First-principles data

[transition-state theory on rev-vdW-DF2//r²SCAN+rVV10] bare rutile SnO2(110), ligand transfer O* + Hacnac → O-H* + acnac* (acnac = 4-iminopent-2-en-2-olate), which hands acnac to a top Sn atom (originally bonded to 5 O), 1.29 nm² cell (remark: not checked against measurements; sensitive to the slab's thickness): log10 of the first-order rate constant in s⁻¹ for reaction of the adsorbed reactant at 150 °C = 11.2, log10 of the first-order rate constant in s⁻¹ for reaction of the adsorbed reactant at 250 °C = 11.5, log10 of the first-order rate constant in s⁻¹ for reaction of the adsorbed reactant at 350 °C = 11.7
[HSE] wurtzite AlN in P63mc, Si on Al's site next to a vacancy of N, net spin 0 μB at charge +2 and 1 μB at charge +1 (remark: the pair isn't bound at some charges): (+2/+1) defect level above the top of the valence band = 3.15 eV, (+2/+1) defect level below the bottom of the conduction band = 2.45 eV
[rev-vdW-DF2//r²SCAN+rVV10] 7.5 HF nm⁻² on initially bare hexagonal La2O3(0001), removal of one surface atom as LaF3(g), 1.20 nm² cell (remark: not checked against measurements; a rebuilt layer, which a real surface needn't reach; an upper bound): removal energy of the most easily removed site found, with surface species providing any ligands = 7.56 eV
[optB88-vdW//rev-vdW-DF2] CH3CHCH2* → CH2CHCH2* + H* elementary reaction on Si-terminated PtSi ((011) facet, axes b < a < c) with an Si precoverage of 15.8 per nm², 1.58 nm² cell (remark: the same calculation in rev-vdW-DF2 missed its lab check on clean surfaces' barriers; the barrier may be too high, as the path starts above the reactants' lowest state; the surface itself rearranges; the search may have missed a lower arrangement of the layer): TS energy vs. gas-phase reactant = -0.03 eV